Calculated properties

Task: estimate the DFT-PBEsol result for Mo4IrCoSi2 in #115.
Answer: volume 13.7 Å³ per atom

Q: What does DFT-PBEsol give for BaNiPb2 in #63 (uniaxial [100] strain of +1%)?
A: The volume is 27.5 Å³ per atom.

Q: What does HSE06+BSE give for SrO2 (strontium peroxide) in #62 (under 10 GPa)?
A: The binding energy of the lowest direct exciton is 2.422 eV and the refractive index at 589 nm with excitons is 1.905.

Task: estimate the DFT (r2SCAN) result for La3NbO7 in Pnma (+1.2% biaxial strain in the (100) plane).
Answer: longest distance from O to its first shell of neighbours 2.473 Å and strain normal to the (100) plane -0.854 %